1. Ra$_{2}$TeF$_{2}$ (P4/mmm): r²SCANh calculated band gap 2.71 eV
2. Lu$_{2}$BeC$_{2}$ (I4/mmm): r²SCAN magnetic moment 0.00 μB/atom
3. TlTcO4 (I41/a): r²SCAN calculated least direct gap 2.59 eV
4. Y$_{4}$Ir$_{7}$Ga$_{6}$ (Im-3m): PBE bulk modulus 145 GPa
5. LiLuO$_{2}$ (I4$_{1}$/amd), pair: Li Lu: PET-MAD, in a cluster expansion on structures that the potential relaxed and DFT didn't disordering temperature by a learned potential's cluster expansion 1591 K, temperature of full disorder by a learned potential's cluster expansion 1619 K, share of antisites at 1000 K by a learned potential's cluster expansion 0.1 %, ordering energy by a learned potential's cluster expansion 70 meV per atom
6. AgBS$_{3}$ (Cc): HSE06 calculated band gap 2.33 eV
7. NaAlSnO4 (Cmc21): a learned potential, on a structure that the potential relaxed and DFT didn't volume by a learned potential, on a structure that it relaxed and DFT didn't 10.45 Å³ per atom, formation energy by a learned potential, on a structure that it relaxed and DFT didn't -2.397 eV per atom, energy above rivals by a learned potential, on a structure that it relaxed and DFT didn't 145 meV per atom
8. MnZnGe (P4/nmm): r²SCAN (remark: the magnetic order is undecided) largest atomic moment 3.35 μB, magnetisation 0.00 T, size of the spin polarisation at Fermi level 0.0 %, lead of parallel spins over the best other order -2 meV per magnetic atom
9. ZrFeRh$_{2}$ (Fm-3m): r²SCAN largest atomic moment 3.40 μB, magnetisation 0.76 T, size of the spin polarisation at Fermi level 65 %, lead of parallel spins over the best other order 18.1 meV per magnetic atom
10. ArNi$_{2}$O$_{4}$ (R-3m): r²SCAN+rVV10 volume 14.4 Å³/atom
11. Be4Al5Mo3O16 (Pm): r²SCAN+U density 4.61 g/cm³, energy above competing phases 13 meV/atom
12. barium nickel fluoride (R3m), transition: Curie: r²SCAN fit to orders, Monte Carlo Curie temperature by the fit to orders 120 K
13. BaPtP (P-6m2): r²SCAN density 8.30 g/cm³, energy above competing phases 73 meV/atom, cohesive energy 4.89 eV/atom, states at Fermi level 0.45 per eV per atom
14. LiSiON (Pmn2$_{1}$): r²SCAN volume 9.7 Å³/atom
15. Li$_{3}$Ca$_{2}$Mg (R-3m): r²SCAN+rVV10 volume 27.9 Å³/atom
16. CsAuO$_{2}$ (Cmcm): r²SCAN volume 24.7 Å³/atom